Simulation summary

Q: What does harmonic transition-state theory on rev-vdW-DF2 give for the bond scission of adsorbed CF3C(O)O that gives CF2C(O)O* and F* on rhodium (100) (remark: this method missed its lab check on barriers)?
A: The base-10 logarithm of the forward reaction rate constant in s⁻¹ at 200 °C is 0.9, the base-10 logarithm of the forward reaction rate constant in s⁻¹ at 300 °C is 3.0, the base-10 logarithm of the forward reaction rate constant in s⁻¹ at 400 °C is 4.5 and the log10 kb (s⁻¹ per site, unit coverages) at 300 °C is 1.1.

Q: What does harmonic transition-state theory on optB88-vdW//rev-vdW-DF2 give for the ALD surface step H2* + F* → HF* + H* on Mo(321) with 10.8 nm⁻² of preadsorbed F (1.11 nm² cell) (remark: the same calculation in rev-vdW-DF2 missed its lab check on clean surfaces' barriers)?
A: The log10 of the forward rate constant in site⁻¹ s⁻¹ at 200 °C and unit coverages is -0.4, the log10 of the forward rate constant in site⁻¹ s⁻¹ at 300 °C and unit coverages is 1.4, the log10 of the forward rate constant in site⁻¹ s⁻¹ at 400 °C and unit coverages is 2.6 and the log10 kb (s⁻¹ per site, unit coverages) at 300 °C is 6.8.